Calculations on the (11-3) surface of Sc2Ti3Ge4 [P21/c] with r2SCAN yield a surface energy σ of 1.67 J/m^2.